DFT results

Compound & System & Functional & Remark & min. Ta–N dist. [Å] & Average bond vector change in regions remote from the dopants [Å] \\
\hline
substrate-free TiO$_2$ film (tetragonal rutile, P42/mnm) with (110) orientation and 6 layers of cations & 2×1 cell, bare, doped with 1 Ta for Ti and 1 N for O per 38 Å² cell, dopants in the second cation layer & r2SCAN+rVV10 & not checked against measurements & 1.95 & 0.01 \\